Compound; System; Functional; Remark; Result
adsorbate-free Cu(111) surface; ordered monolayer of the amine C4H11N (R-NH2 → RNH2*, R = butyl); rev-vdW-DF2; "not checked against measurements; a small difference, which magnifies errors"; reaction energy per added molecule (on going from 3.64 to 4.55 per nm², negative if favourable) -0.7 eV
TiO2(101) (anatase, clean surface); ordered monolayer of the thiol C11H24S (R-SH → RS* + H*, R = undecyl, H* on a surface anion); r²SCAN+rVV10 on rev-vdW-DF2 geometries; "not checked against measurements; a small difference, which magnifies errors; at one density or more, protons moved, so the layer isn't quite the equation's product"; "reaction energy per added molecule (on going from 2.58 to 3.45 per nm², negative if favourable) -1.4 eV; reaction energy per added molecule (on going from 3.45 to 5.17 per nm², negative if favourable) -1.9 eV"
adsorbate-free Co(0001) surface; ordered monolayer of the phosphonic acid C4H11O3P (R-PO(OH)2 → RPO3H* + ½ H2, R = butyl); r²SCAN+rVV10 on rev-vdW-DF2 geometries; "not checked against measurements; a small difference, which magnifies errors"; "reaction energy per added molecule (on going from 3.17 to 3.81 per nm², negative if favourable) -2.5 eV; reaction energy per added molecule (on going from 3.81 to 4.76 per nm², negative if favourable) -2.2 eV"
adsorbate-free W(110) surface; ordered monolayer of the alcohol C18H38O (R-OH → RO* + ½ H2, R = octadecyl); rev-vdW-DF2; "not checked against measurements; a small difference, which magnifies errors"; "reaction energy per added molecule (on going from 3.54 to 4.04 per nm², negative if favourable) -2.5 eV; reaction energy per added molecule (on going from 4.04 to 4.72 per nm², negative if favourable) -2.7 eV"
bare monoclinic WO3(001); ordered monolayer of the carboxylic acid C13H10O2 (R-COOH → RCOO* + H*, R = biphenyl-4-yl, H* on a surface anion); optB88-vdW on rev-vdW-DF2 geometries; "not checked against measurements; a small difference, which magnifies errors; at one density or more, protons moved, so the layer isn't quite the equation's product"; reaction energy per added molecule (on going from 1.84 to 3.69 per nm², negative if favourable) -2.5 eV
amorphous HfO2 film surface with an areal OH density of 6.7/nm²; inhibitor layer of ethanol (bound by EtOH + OH* → C2H5O* + H2O), 1.19 nm² of surface per supercell; rev-vdW-DF2//r²SCAN+rVV10; "r2SCAN+rVV10 missed its lab check on layers' densities and losses; one patch of a glass that a learned potential made"; "reaction energy per added molecule (from 0 to 0.8 per nm²) -0.15 eV; reaction energy per added molecule (from 0.8 to 1.7 per nm²) -0.21 eV; reaction energy per added molecule (from 1.7 to 2.5 per nm²) -0.14 eV; reaction energy per added molecule (from 2.5 to 3.3 per nm²) -0.10 eV; reaction energy per added molecule (from 3.3 to 4.2 per nm²) -0.08 eV; reaction energy per added molecule (from 4.2 to 5 per nm²) -0.09 eV"
bare Cu2O(111); ordered monolayer of the thiol C12H10S (R-SH → RS* + H*, R = biphenyl-4-yl, H* on a surface anion); r²SCAN+rVV10 on rev-vdW-DF2 geometries; "not checked against measurements; a non-stoichiometric surface may be more stable; a small difference, which magnifies errors; at one density or more, the molecules pull a cation off the surface, and may etch it; at one density or more, includes a rearrangement of the surface"; reaction energy per added molecule (on going from 3.23 to 4.84 per nm², negative if favourable) -1.5 eV
bare (100) face of TiC; inhibitor layer of butanethiol (bound by BuSH → C4H9S* + H*), 1.21 nm² of surface per supercell; RPBE//r²SCAN+rVV10; r2SCAN+rVV10 missed its lab check on layers' densities and losses; "reaction energy per added molecule (from 0 to 0.8 per nm²) -0.17 eV; reaction energy per added molecule (from 0.8 to 1.6 per nm²) 0.00 eV; reaction energy per added molecule (from 1.6 to 2.5 per nm²) 0.59 eV; reaction energy per added molecule (from 2.5 to 3.3 per nm²) 0.75 eV"
bare (100) face of TiN; inhibitor layer of butanoic acid (bound by nPrCOOH → C4H7O2* + ½ H2), 1.78 nm² of surface per supercell; optB88-vdW//r²SCAN+rVV10; "r2SCAN+rVV10 missed its lab check on layers' densities and losses; its electronic state is in doubt"; "reaction energy per added molecule (from 0 to 0.6 per nm²) -2.51 eV; reaction energy per added molecule (from 0.6 to 1.1 per nm²) -2.62 eV; reaction energy per added molecule (from 1.1 to 1.7 per nm²) -2.65 eV; reaction energy per added molecule (from 1.7 to 2.2 per nm²) -2.73 eV; reaction energy per added molecule (from 2.2 to 3.4 per nm²) -2.78 eV; reaction energy per added molecule (from 3.4 to 3.9 per nm²) -2.60 eV"
bare Mo(110); inhibitor layer of trimethoxy(propyl)silane (bound by Si(nPr)(OMe)3 → SiC5H13O2* + CH2O* + ½ H2), 1.54 nm² cell; rev-vdW-DF2//r²SCAN+rVV10; "r2SCAN+rVV10 missed its lab check on layers' densities and losses; the first product reacted further"; "reaction energy per added molecule (from 0 to 0.7 per nm²) -2.66 eV; reaction energy per added molecule (from 0.7 to 1.3 per nm²) -2.41 eV; reaction energy per added molecule (from 1.3 to 2 per nm²) -1.20 eV"
amorphous SiO2 film surface with an areal OH density of 4.1/nm²; inhibitor layer of methoxytrimethylsilane (bound by SiMe3(OMe) + H* → SiC3H9* + CH4O), 1.45 nm² of surface per supercell; HSE06-D3(BJ)//r²SCAN+rVV10; "r2SCAN+rVV10 missed its lab check on layers' densities and losses; one patch of a glass that a learned potential made; the slab has a lower form; this layer may not form"; "reaction energy per added molecule (from 0 to 0.7 per nm²) -0.60 eV; reaction energy per added molecule (from 0.7 to 1.4 per nm²) -0.58 eV; reaction energy per added molecule (from 1.4 to 2.1 per nm²) -0.39 eV; reaction energy per added molecule (from 2.1 to 2.8 per nm²) -0.21 eV; reaction energy per added molecule (from 2.8 to 3.4 per nm²) 0.20 eV"
bare Au(111); ordered monolayer of the phosphonic acid C10H6F17O3P (R-PO(OH)2 → RPO3H* + ½ H2, R = 1H,1H,2H,2H-perfluorodecyl); rev-vdW-DF2; "not checked against measurements; without the herringbone reconstruction; a small difference, which magnifies errors"; "reaction energy per added molecule (on going from 2.29 to 2.75 per nm², negative if favourable) -1.3 eV; reaction energy per added molecule (on going from 2.75 to 3.43 per nm², negative if favourable) -1.1 eV"